DFT results

Task: estimate the r2SCAN meta-GGA result for TiNb2Co8Al [Fmm2].
Answer: alloy formation enthalpy from the Pmmm parent compounds Ti3Co8Al and Nb3Co8Al 33.28 meV per atom